Computed values

With r²SCAN, we obtain for Co₂InPr (space group Pmma, orthorhombic) a ρλ along the worst axis of 33.3 ×10⁻¹⁶ Ω m² and a current spin polarization of 43 %. With r2SCAN+rVV10, we obtain for AsGa₃SeTe₂ (space group Cm, monoclinic) a mean atoms-in-molecules (AIM) charge on Ga of 0.78 e, a mean atoms-in-molecules (AIM) charge on As of -0.73 e, a mean atoms-in-molecules (AIM) charge on Te of -0.44 e and a mean atoms-in-molecules (AIM) charge on Se of -0.72 e.